slab of Si(111) whose top-layer atoms are each capped with one H, etch step (*Si)SiBr3 + HCl(g) → *SiH + SiBr3Cl(g) (HCl breaking the last Si-Si back bond), in-plane cell area of 1.15 nm²
functional: r2SCAN+rVV10
remark: not checked against measurements
ΔE_ads prior to reaction (< 0 when bound): -0.21 eV
reaction energy ΔEr (free reactants → free products): -0.45 eV
reaction energy from separated reactants to adsorbed products: -0.67 eV
desorption energy of the gas-phase product: 0.22 eV